DFT results

tetragonal Al2AsPO8 in I-4, No. 82, -1.2% (001) biaxial strain
functional: PET-MAD-S 1.6 (machine-learned potential)
atomic volume: 15.6 Å³ per atom